Computed values

Task: estimate the r2SCAN result for AsCuO2 [C2, No. 5].
Answer: mean polar LO phonon energy 62 meV

Q: What does r2SCAN+U give for CoMn(PO4)2 [P21/m]?
A: The magnetic moment per atom is 0.00 μB per atom.

Q: What does HSE06 + spin-orbit coupling give for electrons in Se2S [P1]?
A: The peak thermoelectric power factor per relaxation time at room temperature is 8.0 ×10¹⁰ W/(m K² s), the peak thermoelectric power factor per relaxation time at 600 K is 19 ×10¹⁰ W/(m K² s) and the peak thermoelectric power factor per relaxation time at 900 K is 32 ×10¹⁰ W/(m K² s).

Task: estimate the HSE06 + spin-orbit coupling result for conduction-band electrons in As4CsF13 [I-4, No. 82].
Answer: thermopower at 900 K for a doping level of 1e+18 cm⁻³ -730 μV K⁻¹, thermopower at 900 K for a doping level of 1e+19 cm⁻³ -532 μV K⁻¹, thermopower at 900 K for a doping level of 1e+20 cm⁻³ -333 μV K⁻¹ and thermopower at 900 K for a doping level of 1e+21 cm⁻³ -130 μV K⁻¹